(011)-oriented AsTeS₃ surface [P2₁/c], terminated by S over Te / r2SCAN+rVV10 / tensile surface stress averaged over directions 0.8 N/m
(10-11)-oriented Ti₂AlN surface [R3m], terminated by Ti over Al / DFT-r2SCAN / work function 3.6 eV
o'-P2O5 [Pnma], N on O's site, site 4c at 0.23 0.25 0.01, in the growth that favours it most / r2SCAN+rVV10 with HSE06 band edges (remark: further charges may be stable) / formation energy with Fermi level at valence band top (charge 0) 2.42 eV / formation energy with Fermi level at valence band top (charge -1) 4.72 eV
tetragonal PbTiO₃, Nb-on-Ti substitution / DD-RSH-CAM (remark: further charges may be stable) / emission width at 300 K (hole capture at charge 0) 0.68 eV